Simulation summary

At the RPBE//r²SCAN+rVV10 level, the etch step (*CH2)SiF(CH3)2 + HF(g) → *CH3 + SiF2(CH3)2(g) (HF breaking the last Si-C back bond) on α-cristobalite SiO2(101) with 4.9 single silanols per nm² (1.63 nm² cell) (remark: r2SCAN+rVV10 missed its lab check on barriers) shows an activation barrier (from the adsorbed state) of 1.58 eV, a transition-state energy (relative to the separated reactants) of 1.50 eV and a reverse barrier (from the adsorbed products) of 2.84 eV.